Calculated properties

orthorhombic Rb2O2 (#71) | r²SCAN | B0 30 GPa
tetragonal YZn12 (#139) | r²SCAN | B0 95 GPa